Computed values

crystal; space group; method; remark; result
Ag2GeMnS4; I-42m; r2SCAN meta-GGA; -; me* 0.34 m_0
Ge2Pd2PtRh; Pmc2_1; r2SCAN meta-GGA; -; "optical absorption per unit volume of a small spherical particle in water between 400 and 700 nm 14 μm²/μm³; optical absorption per unit volume of a small spherical particle in water between 700 and 1350 nm 4.6 μm²/μm³"
Mg2SrZn; P4/nmm; r2SCAN meta-GGA; -; DOS at EF 0.57 per eV per atom
BiO6Rh3; Cmmm; r2SCAN meta-GGA; -; "avg. Bader vol. (Bi) 15.8 Å3; avg. Bader vol. (Rh) 13.3 Å3; avg. Bader vol. (O) 10.3 Å3"
Sr2CaNpN4; Fmm2; r2SCAN meta-GGA; -; computed bandgap energy 1.4 eV
Ga3Ge2MnSc3; P-62m; r2SCAN meta-GGA; metallic, and in good metals electrons carry most of the heat; "bulk-to-shear modulus ratio 1.56; longitudinal wave speed cL 5.50 km s⁻¹; transverse speed of sound 3.23 km s⁻¹; Debye velocity 3.58 km s⁻¹; θ_Debye 412 K; κph,min 0.99 W/mK"
Sr2CaPN; P4/mmm; r2SCAN meta-GGA; -; "in-plane (ab) electron effective mass 0.22 m_0; electron effective mass me* along the c direction 0.49 m_0"
YNbAl4; F-43m; r2SCAN meta-GGA; -; "avg. Bader vol. (Y) 15.2 Å3; avg. Bader vol. (Nb) 21.3 Å3; avg. Bader vol. (Al) 17.6 Å3"